Computed values

PBEsol gives V$_{B}^{0}$ in CsBC$_{7}$ in Amm2 (36-atom cell, from the pure elements) an E$_{f}$ of 6.82 eV.
PBE gives a neutral B vacancy in LiBO2 in P21/c (32-atom cell, from the pure elements) (remark: doubtful: it includes the strain energy of another functional's geometry) an E$_{f}$ of 10.45 eV.
PBEsol predicts that a neutral Zr interstitial in HfZrO4 in P-4m2 (24-atom cell, from the pure elements) (remark: doubtful) has an E$_{f}$ of 2.90 eV.
PET-MAD-S 1.6 (machine-learned potential) gives B$_{i}^{0}$ in AlRhTh in P31m (27-atom cell, from the pure elements) an E$_{f}$ of 1.38 eV.
PBEsol predicts that Sb$_{Al}^{0}$ (next to 1 As and 3 Sb) in Al$_{3}$AsSb$_{2}$ in Cm (30-atom cell, from the pure elements) (remark: doubtful) has an E$_{f}$ of 1.81 eV.
MACE-MPA-0 (machine-learned potential) predicts that a neutral Ge vacancy in GeSi5 in P-1 (24-atom cell, Si-rich) (remark: doubtful: the cell, or its vacuum, may be too small for this result) has an E$_{f}$ of 2.82 eV.
PBE gives V$_{Al}^{0}$ in ordered Ga$_{0.5}$Al$_{0.5}$As$_{0.5}$Sb$_{0.5}$ in R3m (28-atom cell, from the pure elements) (remark: doubtful: it includes the strain energy of another functional's geometry) an E$_{f}$ of 1.92 eV.
SevenNet-0+D3(BJ) (machine-learned potential) predicts that Cl$_{i}^{0}$ in beta-anhydrous magnesium chloride (under +1% of biaxial strain in the (0001) plane, 72-atom cell, Mg-rich) has an E$_{f}$ of 3.96 eV.
MACE-MPA-0 (machine-learned potential) predicts that a neutral Se vacancy in 2H-MoSe2 in P63/mmc (24-atom cell, Se-rich) (remark: doubtful: it includes the strain energy of another functional's geometry) has an E$_{f}$ of 2.23 eV.
PBE gives V$_{Tl}^{0}$ in antiperovskite TlTi$_{3}$C (35-atom cell, from the pure elements) (remark: doubtful: it includes the strain energy of another functional's geometry) an E$_{f}$ of 3.00 eV.
PBE+D3(BJ) predicts that Ge$_{Si}^{0}$ (next to 3 C and 1 Ge) in GeSi$_{5}$C$_{5}$Sn in Cm (36-atom cell, from the pure elements) (remark: doubtful: it includes the strain energy of another functional's geometry) has an E$_{f}$ of 0.78 eV.
PBE predicts that a neutral Pb vacancy in rock-salt PbSe in Fm-3m (32-atom cell, Pb-rich) has an E$_{f}$ of 2.25 eV.
LDA predicts that V$_{S}^{0}$ (site 2 of 4) in ordered W$_{0.5}$Mo$_{0.5}$SSe in P3m1 (36-atom cell, from the pure elements) (remark: doubtful: it includes the strain energy of another functional's geometry) has an E$_{f}$ of 3.51 eV.
PET-OMAD-S (machine-learned potential) gives Ge$_{Sb}^{0}$ (site 2 of 2) in GeSb$_{2}$S$_{4}$ in R3m (28-atom cell, from the pure elements) (remark: doubtful: it includes the strain energy of another functional's geometry) an E$_{f}$ of -0.17 eV.
r2SCAN gives a neutral F interstitial in PtSeTe in P3m1 (27-atom cell, from the pure elements) (remark: doubtful: it includes the strain energy of another functional's geometry) an E$_{f}$ of -0.45 eV.
PBE gives V$_{B}^{0}$ in AlBNSb in R3m (28-atom cell, from the pure elements) (remark: doubtful: it includes the strain energy of another functional's geometry) an E$_{f}$ of -1.36 eV.
PBE predicts that V$_{Si}^{0}$ in PtTiSi in Pnma (24-atom cell, from the pure elements) (remark: doubtful: it includes the strain energy of another functional's geometry) has an E$_{f}$ of 2.63 eV.
PBE predicts that Re$_{i}^{0}$ in Re$_{7}$B$_{3}$ in P6$_{3}$mc (40-atom cell, B-rich) (remark: doubtful: it includes the strain energy of another functional's geometry) has an E$_{f}$ of 8.46 eV.
PBEsol gives V$_{C}^{0}$ (site 3 of 3) in Ti$_{4}$Hf$_{2}$C$_{3}$N$_{3}$ in P1 (24-atom cell, from the pure elements) an E$_{f}$ of 1.12 eV.
PBEsol gives V$_{Cu}^{0}$ in Al$_{7}$Cu in C2/m (32-atom cell, Al-rich) an E$_{f}$ of 0.74 eV.
MACE-MPA-0 (machine-learned potential) predicts that Se$_{Hg}^{0}$ in ordered HgTe$_{0.75}$Se$_{0.25}$ in P$\bar{4}$3m (32-atom cell, from the pure elements) has an E$_{f}$ of 1.13 eV.
PBE predicts that V$_{O}^{0}$ (next to 1 Mn and 2 Si) in MnSiO$_{4}$ in Cmmm (36-atom cell, from the pure elements) has an E$_{f}$ of 3.15 eV.
PBE+D3(BJ) predicts that Bi$_{In}^{0}$ in In$_{2}$SbBi in P4mm (32-atom cell, from the pure elements) has an E$_{f}$ of 0.40 eV.
PBEsol predicts that H$_{i}^{0}$ in elemental silicon-II (32-atom cell, from the pure elements) has an E$_{f}$ of 0.72 eV.
SevenNet-l3i5 (machine-learned potential) gives Ga$_{Al}^{0}$ in ordered Ga$_{0.75}$Al$_{0.25}$N in P$\bar{4}$3m (32-atom cell, from the pure elements) an E$_{f}$ of 1.90 eV.
optB88-vdW predicts that V$_{Hf}^{0}$ in hafnium silicon telluride in P4/nmm (24-atom cell, from the pure elements) (remark: doubtful: it includes the strain energy of another functional's geometry) has an E$_{f}$ of 3.97 eV.
SevenNet-l3i5 (machine-learned potential) gives H$_{i}^{0}$ in Cd$_{2}$MgSTe$_{2}$ in I$\bar{4}$m2 (30-atom cell, from the pure elements) an E$_{f}$ of 0.54 eV.
r2SCAN predicts that Ge$_{Si}^{0}$ (site 2 of 2) in ordered Ge$_{0.5}$Si$_{2.5}$N$_{4}$ in I$\bar{4}$ (28-atom cell, from the pure elements) (remark: doubtful: it includes the strain energy of another functional's geometry) has an E$_{f}$ of 2.27 eV.
SCAN predicts that Li$_{i}^{0}$ in ordered Ge$_{1.5}$Si$_{1.5}$N$_{4}$ in P$\bar{6}$ (28-atom cell, from the pure elements) (remark: doubtful: it includes the strain energy of another functional's geometry) has an E$_{f}$ of 1.43 eV.
PET-OMat-S (machine-learned potential) predicts that Al$_{Ga}^{0}$ in ordered Al$_{0.5}$Ga$_{0.5}$N in P3m1 (36-atom cell, from the pure elements) has an E$_{f}$ of -1.92 eV.
PBEsol predicts that V$_{Si}^{0}$ (next to 3 Co and 1 Ni) in NiCo$_{3}$Si$_{8}$ in Cmmm (24-atom cell, from the pure elements) has an E$_{f}$ of 2.72 eV.
PET-OMat-S (machine-learned potential) predicts that H$_{i}^{0}$ in ordered Ge$_{0.375}$Si$_{0.625}$ in Amm2 (32-atom cell, Si-rich) has an E$_{f}$ of 1.23 eV.